a free-standing (001) film of 6 cation layers cut from polar orthorhombic (Pca21) HfO2 (polar axis c, 1×2 cell, with 2 × (OH⁻ added on the positive face and H⁺ added on the negative face), doped with 1 N for O and 1 F for O per 52 Å² cell, dopants in the outermost cation layer at the polarization's negative face) was studied in one-shot HSE06 on r²SCAN+rVV10 orbitals and geometries (remark: the same calculation in r2SCAN+rVV10 missed its lab check), where its ΔE_seg referenced to the centre of the slab (negative favours segregation) equals -1.628 eV per N.